Task: estimate the r2SCAN meta-GGA result for Mg2ZnAl9 (P4/mmm, #123).
Answer: absorption of a small sphere in water (400 to 700 nm) 3.3 μm²/μm³ and absorption of a small sphere in water (700 to 1350 nm) 1.4 μm²/μm³

Task: estimate the r2SCAN meta-GGA result for Y2Au4Zn3In (P-4m2, #115).
Answer: absorption of a small sphere in water (400 to 700 nm) 28 μm²/μm³ and absorption of a small sphere in water (700 to 1350 nm) 3.4 μm²/μm³